First-principles data

formula  case  theory  remark  result
intermediate (INT) along the aqueous-phase pathway for Ga–O bond breaking by F⁻ in the GaF2(H2O)-OGa(OH)2(H2O) cluster model of Ga2O3  3 further explicit waters, etchant at 1 mol/L, a path on which the metal first binds the new group; at this point: with the bond whole and a new group other than water on the metal  B3LYP-D4/C-PCM  -  Ga–O_LG distance (LG: leaving group) 1.911 Å
antiparallel bilayer HfS2 with AbC AcB stacking  ε_biaxial = +4%, registry given bottom first, anions in caps  rev-vdW-DF2  not checked against measurements  electrostatic potential difference (vacuum above minus vacuum below) 2.7 mV; interlayer shear mode (SM) frequency for rigid layers 13.7 cm-1; rigid-layer LBM frequency 31.0 cm-1; ⟨φ⟩_top − ⟨φ⟩_bottom (layer averages of the electrostatic potential at the atoms) -1.7 mV